Calculated properties

[RPBE//rev-vdW-DF2] adsorbed layer of O atoms on Hf/N-terminated HfN(100), A = 1.03 nm² (remark: not checked against measurements; the surface itself rearranges; at best metastable in rev-vdW-DF2; the program warned about an electronic state; may be far too high, as forms that rebuild the surface were set aside): adsorbate formation energy averaged over the layer, 5.8 nm⁻², with the chemical potential set by O2(g) = -3.50 eV, adsorbate formation energy averaged over the layer, 6.8 nm⁻², with the chemical potential set by O2(g) = -3.32 eV
[r²SCAN+rVV10//rev-vdW-DF2] an adlayer of CH3C on Mo/Si-terminated tetragonal MoSi2(110), 1.25 nm² cell (remark: not checked against measurements): mean reaction energy per adsorbate for forming the adlayer from CH4(g) and H2(g), at 0.8 nm⁻² = 1.08 eV, mean reaction energy per adsorbate for forming the adlayer from CH4(g) and H2(g), at 3.2 nm⁻² = 1.28 eV, mean reaction energy per adsorbate for forming the adlayer from CH4(g) and H2(g), at 5.6 nm⁻² = 1.58 eV, mean reaction energy per adsorbate for forming the adlayer from CH4(g) and H2(g), at 6.4 nm⁻² = 1.73 eV, mean reaction energy per adsorbate for forming the adlayer from CH4(g) and H2(g), at 7.2 nm⁻² = 1.93 eV
[optB88-vdW//rev-vdW-DF2] an adlayer of atomic C on Rh(211), 1.07 nm² cell (remark: the surface itself rearranges): mean reaction energy per adsorbate for forming the adlayer from CH4(g) and H2(g), at 5.6 nm⁻² = 1.41 eV, mean reaction energy per adsorbate for forming the adlayer from CH4(g) and H2(g), at 7.5 nm⁻² = 1.48 eV, mean reaction energy per adsorbate for forming the adlayer from CH4(g) and H2(g), at 9.4 nm⁻² = 1.52 eV, mean reaction energy per adsorbate for forming the adlayer from CH4(g) and H2(g), at 11.2 nm⁻² = 1.62 eV, mean reaction energy per adsorbate for forming the adlayer from CH4(g) and H2(g), at 13.1 nm⁻² = 1.81 eV
[rev-vdW-DF2] an adlayer of CHC on Si-terminated NbSi2(10-12), 1.53 nm² cell (remark: not checked against measurements): mean reaction energy per adsorbate for forming the adlayer from CH4(g) and H2(g), at 0.7 nm⁻² = 2.11 eV, mean reaction energy per adsorbate for forming the adlayer from CH4(g) and H2(g), at 2.6 nm⁻² = 2.26 eV, mean reaction energy per adsorbate for forming the adlayer from CH4(g) and H2(g), at 3.3 nm⁻² = 2.32 eV, mean reaction energy per adsorbate for forming the adlayer from CH4(g) and H2(g), at 3.9 nm⁻² = 2.41 eV
[RPBE//rev-vdW-DF2] surface-bound BH on the (10-11) facet of ruthenium, A = 0.93 nm² (remark: lies above a mixture of thinner and denser layers in rev-vdW-DF2): mean reaction energy per adsorbate for forming the adlayer from BH3(g) and H2(g), at 19.4 nm⁻² = -1.39 eV
[RPBE//rev-vdW-DF2] cyclopentadienyl adsorbates on the Al/Ni-terminated NiAl(110) surface, A = 1.64 nm² (remark: not checked against measurements; at best metastable in rev-vdW-DF2): mean reaction energy per adsorbate for forming the adlayer from CH4(g) and H2(g), at 4.9 nm⁻² = 7.90 eV
[RPBE//rev-vdW-DF2] an adlayer of SiH3 on Mo(321), 1.11 nm² cell (remark: at best metastable in rev-vdW-DF2): mean reaction energy per adsorbate for forming the adlayer from SiH4(g) and H2(g), at 3.6 nm⁻² = -1.72 eV, mean reaction energy per adsorbate for forming the adlayer from SiH4(g) and H2(g), at 4.5 nm⁻² = -1.66 eV, mean reaction energy per adsorbate for forming the adlayer from SiH4(g) and H2(g), at 5.4 nm⁻² = -1.56 eV, mean reaction energy per adsorbate for forming the adlayer from SiH4(g) and H2(g), at 6.3 nm⁻² = -1.45 eV
[rev-vdW-DF2] surface-bound SiF on the (111) facet of iridium, A = 1.03 nm² (remark: the surface itself rearranges; at best metastable in rev-vdW-DF2; lies above a mixture of thinner and denser layers in rev-vdW-DF2): adlayer formation energy per adsorbate at 14.5 nm⁻², from HF(g), SiH4(g) and H2(g) = -1.86 eV
[RPBE//rev-vdW-DF2] adlayer of atomic Ti on Si/Ti-terminated C54-TiSi2(131) (axes a < b < c), A = 1.11 nm² (remark: not checked against measurements; the surface itself rearranges; lies above a mixture of thinner and denser layers in rev-vdW-DF2): average formation energy per adsorbate with respect to solid Ti, 3.6 adsorbates/nm² = 0.35 eV
[RPBE//rev-vdW-DF2] adlayer of iPr-amd on Ni(111), 1.32 nm² cell, iPr-amd: N,N'-diisopropylacetamidinate (remark: not checked against measurements; the surface itself rearranges; at best metastable in rev-vdW-DF2; a forced packing, past saturation): adlayer formation energy per adsorbate at 3.0 nm⁻², from CH4(g), NH3(g) and H2(g) = 11.96 eV
[optB88-vdW//rev-vdW-DF2] an adlayer of atomic Ti on Si-terminated TiSi(210) (axes b < c < a), 0.97 nm² cell (remark: not checked against measurements; lies above a mixture of thinner and denser layers in rev-vdW-DF2; the program warned about an electronic state): average formation energy per adsorbate with respect to solid Ti, 6.2 adsorbates/nm² = 0.64 eV, average formation energy per adsorbate with respect to solid Ti, 8.2 adsorbates/nm² = 0.49 eV, average formation energy per adsorbate with respect to solid Ti, 10.3 adsorbates/nm² = 0.41 eV, average formation energy per adsorbate with respect to solid Ti, 12.3 adsorbates/nm² = 0.30 eV
[RPBE//rev-vdW-DF2] adlayer of acac on Si-terminated PtSi(011) (axes b < a < c), 1.58 nm² cell, acac: acetylacetonate (remark: not checked against measurements): adlayer formation energy per adsorbate at 0.6 nm⁻², from CH4(g), H2O(g) and H2(g) = 5.21 eV, adlayer formation energy per adsorbate at 1.3 nm⁻², from CH4(g), H2O(g) and H2(g) = 5.29 eV, adlayer formation energy per adsorbate at 1.9 nm⁻², from CH4(g), H2O(g) and H2(g) = 5.36 eV, adlayer formation energy per adsorbate at 3.8 nm⁻², from CH4(g), H2O(g) and H2(g) = 5.80 eV, adlayer formation energy per adsorbate at 4.4 nm⁻², from CH4(g), H2O(g) and H2(g) = 6.15 eV